Simulation summary

Task: estimate the RPBE on rescaled r2SCAN geometries result for a free-standing (111) slab, 1.07 nm thick, of NiAl [No. 221] (13 atomic layers, both faces Al-terminated, with 7.1 F atoms/nm² adsorbed in an ordered layer on the top face) (remark: not checked against measurements).
Answer: energy of adsorption per fluorine atom from 1/2 F2, negative when bound, neglecting zero-point vibrations -4.13 eV

Task: estimate the DFT-r2SCAN result for a free-standing 1.9 nm thick (110) film of RuAl [Pm-3m] (9 atomic layers, with 7.9 F atoms/nm² adsorbed in an ordered layer on the top face) (remark: not checked against measurements; for the clean film: magnetic here, unlike the bulk, perhaps spuriously).
Answer: energy of adsorption per fluorine atom from 1/2 F2, negative when bound, neglecting zero-point vibrations -3.74 eV

Task: estimate the DFT-r2SCAN result for a free-standing (111) slab, 1.24 nm thick, of Cu [No. 225] (6 atomic layers, with 9 F atoms/nm² adsorbed in an ordered layer on the top face) (remark: not checked against measurements).
Answer: energy of adsorption per fluorine atom from 1/2 F2, negative when bound, neglecting zero-point vibrations -2.96 eV

Task: estimate the RPBE on rescaled r2SCAN geometries result for a free-standing (0001) slab, 0.8 nm thick, of MoP [No. 187] (5 atomic layers, both faces Mo-terminated, with 5.5 F atoms/nm² adsorbed in an ordered layer on the top face) (remark: not checked against measurements).
Answer: energy of adsorption per fluorine atom from 1/2 F2, negative when bound, neglecting zero-point vibrations -3.81 eV

Q: What does DFT-r2SCAN give for a free-standing (111) slab, 0.61 nm thick, of CoSi2 [No. 225] (6 atomic layers, both faces Si-terminated and cut 0.77 Å above the next Co layer, with 8.2 F atoms/nm² adsorbed in an ordered layer on the top face) (remark: not checked against measurements)?
A: The energy of adsorption per fluorine atom from 1/2 F2, negative when bound, neglecting zero-point vibrations is -3.86 eV.

Task: estimate the DFT-r2SCAN result for a free-standing (001) slab, 0.64 nm thick, of TiSi2 [No. 70] (with a the shortest axis and c the longest, 3 atomic layers, with 5.1 F atoms/nm² adsorbed in an ordered layer on the top face) (remark: not checked against measurements; magnetic here, unlike the bulk, perhaps spuriously).
Answer: energy of adsorption per fluorine atom from 1/2 F2, negative when bound, neglecting zero-point vibrations -4.60 eV

Task: estimate the RPBE on rescaled r2SCAN geometries result for a free-standing (0001) slab, 1.71 nm thick, of Ru [No. 194] (8 atomic layers, with 7.9 F atoms/nm² adsorbed in an ordered layer on the top face) (remark: not checked against measurements).
Answer: energy of adsorption per fluorine atom from 1/2 F2, negative when bound, neglecting zero-point vibrations -2.68 eV

Task: estimate the RPBE on rescaled r2SCAN geometries result for a free-standing (001) slab, 0.84 nm thick, of NiSi [No. 62] (12 atomic layers, both faces Si-terminated and cut 0.59 Å above the next Ni layer, with 5.9 F atoms/nm² adsorbed in an ordered layer on the top face) (remark: not checked against measurements).
Answer: energy of adsorption per fluorine atom from 1/2 F2, negative when bound, neglecting zero-point vibrations -4.24 eV

Q: What does RPBE on rescaled r2SCAN geometries give for a free-standing (110) slab, 1.13 nm thick, of MoSi2 [No. 139] (5 atomic layers, with 5.6 F atoms/nm² adsorbed in an ordered layer on the top face) (remark: not checked against measurements)?
A: The energy of adsorption per fluorine atom from 1/2 F2, negative when bound, neglecting zero-point vibrations is -3.43 eV.

Task: estimate the PBEsol on rescaled r2SCAN geometries result for a free-standing (100) slab, 1.14 nm thick, of Rh [No. 225] (6 atomic layers, with 6.9 F atoms/nm² adsorbed in an ordered layer on the top face) (remark: not checked against measurements).
Answer: energy of adsorption per fluorine atom from 1/2 F2, negative when bound, neglecting zero-point vibrations -2.82 eV

Q: What does RPBE on rescaled r2SCAN geometries give for a free-standing 0.68 nm thick (110) film of Ir [Fm-3m] (5 atomic layers, with 9.5 F atoms/nm² adsorbed in an ordered layer on the top face) (remark: not checked against measurements)?
A: The energy of adsorption per fluorine atom from 1/2 F2, negative when bound, neglecting zero-point vibrations is -2.60 eV.

Q: What does RPBE on rescaled r2SCAN geometries give for a free-standing 0.59 nm thick (001) film of NbAs [I41md] (4 atomic layers, unlike faces with the top one Nb-terminated, with 8.3 F atoms/nm² adsorbed in an ordered layer on the top face) (remark: not checked against measurements)?
A: The energy of adsorption per fluorine atom from 1/2 F2, negative when bound, neglecting zero-point vibrations is -4.26 eV.